Computed values

LaPd₃S₄ (Pm-3n); r2SCAN meta-GGA; V/N 19 A^3/atom
GaSiO2(PO4) (P1); r2SCAN meta-GGA; V/N 13 A^3/atom
LaLuBiO2 (P4/mmm); r2SCAN+rVV10; V/N 21 A^3/atom
NbHTe₂ (R3m); r2SCAN+rVV10; formation energy per atom -0.6 eV per atom
BaAuBi (P63/mmc); r2SCAN+rVV10; theoretical band-gap energy 0.0 eV
Sr₃PbO₄ (R3m); HSE06 hybrid DFT; theoretical band-gap energy 2.9 eV
AlTaO4 (Cmmm); DD-r2SCANH with spin-orbit coupling; difference between the lowest direct and fundamental band gaps (E_dir − Eg) in DD-r2SCANH 0.00 eV
RbCaI₃ (Pnma); r2SCAN+rVV10; mean effective mass m* of the heavier charge carrier 1.42 m_0; average effective mass m* of the heavier charge carrier relative to that of the lighter one 1.83